GaAlTe2 (space group P-6m2)
functional: LDA
remark: doubtful
average high-frequency dielectric constant: 9.513
direction-averaged n(0): 3.084

BaN2 (space group C2/c)
functional: r²SCAN
mean distance between the barium site and the 10 closest atoms: 2.916 Å

FrNa2AsTe4 (space group I-42m)
functional: LDA
E_form: -0.5 eV/atom

GaGeIO6 (space group P312)
functional: r²SCAN
remark: doubtful
average electron effective mass: 0.85 m_0

Au2Ag8InSb (space group C2/m)
functional: r²SCAN
wavenumber of the lowest-lying optical phonon at the Brillouin zone centre (negative if imaginary): 48.18 1/cm

CaNiAg4 (space group P-6m2)
functional: HSE
calculated energy gap: 0.0 eV

Ca4PoTe3 (space group Pm-3m)
functional: HSE
calculated energy gap: 2.3 eV

CsSnF2Br (space group Cm), +0.75% uniaxial strain along [010]
functional: HSE
calculated minimum vertical band gap: 3.797 eV

rock salt GaP
functional: TM
E_form: 0.0 eV/atom
experiment: GaP (sphalerite, F-43m): formation enthalpy = -24.9 kcal/mol (298 K, from cell with black phosphorus, emf)

CsKH2I4 (space group I422)
functional: r²SCAN
cell volume per atom: 39 Å3/atom

BaSr2CaTe4 (space group P2/m), +0.5% (100) biaxial strain
functional: PET-OMAD-S+D3(BJ) (machine-learned potential)
cell volume per atom: 35 Å3/atom

Sr3Zn3BiAs2H3 (space group R3), at a pressure of 5 GPa
functional: GGA-PBEsol
cell volume per atom: 18 Å3/atom

Be5CdTe6 (space group P31m)
functional: PBEsol+D3(BJ)+U+SOC
directional harmonic mean hole mass ⟨1/mh*⟩⁻¹: 0.289 m_0

BaPdZnAs2 (space group I-4m2)
functional: MS-B86bl
density of states within about 0.2 eV of the Fermi energy: 0.481 states/eV per atom

IrSb3 (space group Im-3), -2.4% (111) biaxial strain
functional: r²SCAN
remark: without LO-TO splitting
ω_max(Γ): 224 1/cm

Na2TlPSe4 (space group I-42m), at a pressure of 6 GPa
functional: HSE
calculated minimum vertical band gap: 2.738 eV

CdMn2TiO6 (space group R3)
functional: PBEsol+U
remark: doubtful
directional harmonic mean hole mass ⟨1/mh*⟩⁻¹: 1.312 m_0

AlB4P3As2 (space group R3m)
functional: SG4
cell volume per atom: 14 Å3/atom

In4Se3S (space group R3m), (0001) biaxial strain, ε∥ = +2%, ε⊥ = 0
functional: rVV10
remark: without LO-TO splitting
ω_max(Γ): 232 1/cm

TiTaNbC3 (space group P-3m1)
functional: GGA-PBEsol
incompressibility: 308 GPa

VNbC2 (space group P-6m2)
functional: r²SCAN
cell volume per atom: 12 Å3/atom

InGa4P5 (space group R3m)
functional: GFN1-xTB (tight binding)
G_Hill: 37.16 GPa
modulus of elasticity (Hill average): 94.86 GPa
elastic stiffness constant C11: 123.8 GPa
elastic stiffness constant C12: 44.61 GPa
elastic stiffness constant C13: 39.57 GPa
elastic stiffness constant C33: 141.6 GPa

Ga2AlIn2Sb5 (space group R3m)
functional: LDA
E_form: -0.1 eV/atom

SnGe2Si2 (space group Cm)
functional: HISS
calculated energy gap: 0.8 eV